Calculated properties

- Si, Mn interstitial defect, net spin 5 μB at charge +2 and 4 μB at charge +1: HISS configuration-coordinate difference ΔQ between the q = +2 and q = +1 equilibrium geometries 0.92 amu^½ Å, max. atomic displacement, +2/+1 0.08 angstrom
- GaN, W interstitial defect, net spin 0 μB at charge +4 and 1 μB at charge +3, in a metastable form at charge +3: HISS configuration-coordinate difference ΔQ between the q = +4 and q = +3 equilibrium geometries 3.39 amu^½ Å, max. atomic displacement, +4/+3 0.17 angstrom
- β-Si3N4 [P6_3/m], Se-on-N substitution, on the N site with 3 Si neighbours at a mean 1.74 Å, net spin 1 μB at charge -2 and 0 μB at charge -3: HISS (remark: it has rearranged away from the named sites; one charge is never the lowest (negative U)) configuration-coordinate difference ΔQ between the q = -2 and q = -3 equilibrium geometries 7.28 amu^½ Å, max. atomic displacement, -2/-3 0.62 angstrom
- near-interface N vacancy in Si3N4/Si(001), 3.3 Å into the amorphous Si3N4 from interface 2, at a site bonded to 3 Si: HSE06 (remark: one site in one model; this method missed its lab check; includes rebonding) configuration-coordinate difference ΔQ between the 0 and -1 charge states 7.1 amu^½ Å